DFT results

Q: What does RPBE//r²SCAN+rVV10 give for the removal of one surface atom as SiCl(g) on initially bare Si(100), with buckled dimers (p(2×2)), after adsorbing 0.8 HCl per nm² (1.18 nm² cell) (remark: not checked against measurements; an upper bound)?
A: The minimum removal energy over the sites sampled, any ligands coming from the surface is 5.59 eV.